Simulation summary

Calculations on AuTa4 (space group Fmmm, orthorhombic) (+1.6% biaxial strain in the (001) plane) with DFT-r2SCAN yield a longest distance from Au to its first shell of neighbours of 3.501 Å and a strain normal to the (001) plane of -1.643 %.
Calculations on NbNi (space group Pm-3m, cubic) with mBEEF yield a density of states within about 0.2 eV of the Fermi level of 1.383 states/eV per atom and a mean Fermi velocity of 3.409 10⁵ m/s.
Calculations on ZrNa2SO6 (space group R-3, rhombohedral) with DFT-r2SCAN yield a volume of 10 Å³/atom.
With DFT-PBEsol, we obtain for Zn3Mg2S2Se3 (space group Imm2, orthorhombic) (-1% biaxial strain in the (010) plane) a mean electron mass of 0.16 m_e.
Calculations on MoNb7 (space group P4/mmm, tetragonal) (+1.5% biaxial strain in the (110) plane) with DFT-r2SCAN yield a lattice constant a of 3.263 Å, a lattice constant c of 13.37 Å, a density of 8.710 g/cm³, a mean distance to the nearest neighbour of 2.797 Å, a shortest distance from Nb to its first shell of neighbours of 2.766 Å and a longest distance from Nb to its first shell of neighbours of 3.402 Å.
With DD-r2SCANH, we obtain for HgSn2C3N6 (space group C2/m, monoclinic) a calculated smallest direct gap of 2.867 eV.
With PET-OMat-S (machine-learned potential), we obtain for EuLi2GeS4 (space group I-42m, tetragonal) (-0.75% biaxial strain in the (100) plane) a volume of 21 Å³/atom.
Calculations on Ag3Te6BrCl2 (space group P1, triclinic) (at 1.5 GPa) with DFT-PBEsol yield a longest distance from Cl to its first shell of neighbours of 3.014 Å and a change in volume of -6.077 %.
With DFT-PBEsol, we obtain for Ag3Mn (space group Pm-3m, cubic) (remark: not the ground state) a bulk modulus of 112 GPa.
With DFT-HSE06, we obtain for GaCdAgTe2Se (space group Cc, monoclinic) (-3% biaxial strain in the (100) plane) a calculated band gap of 1.0 eV.
With DFT-r2SCAN, we obtain for RhV7 (space group I4/mmm, tetragonal) (-1% biaxial strain in the (001) plane) a volume of 13 Å³/atom.
Calculations on Zn3Hg2MgSe6 (space group Pmm2, orthorhombic) (at 2 GPa) with DFT-r2SCAN yield a volume of 25 Å³/atom.